Simulation summary

At the TASK on r2SCAN geometries level, S-doped ZnO (P63mc, 1.39% of O sites substituted, 5.9×10²⁰ cm⁻³) (periodic array of neutral dopants, at the undoped r2SCAN lattice, no spin-orbit coupling) (remark: the same calculation in HSE06 missed its lab check) shows a computed Δ(E<sub>C</sub> − E<sub>V</sub>) on doping for the host-like band edges of 0.022 eV. At the LAK on r2SCAN geometries level, bulk AlAs (F-43m) in which 1.56% of the aluminum sites are occupied by beryllium (impurity density 3.4×10²⁰ cm⁻³) (periodic array of neutral dopants, at the undoped r2SCAN lattice, no spin-orbit coupling) (remark: the same calculation in HSE06 missed its lab check) shows a computed Δ(E<sub>C</sub> − E<sub>V</sub>) on doping for the host-like band edges of -0.023 eV.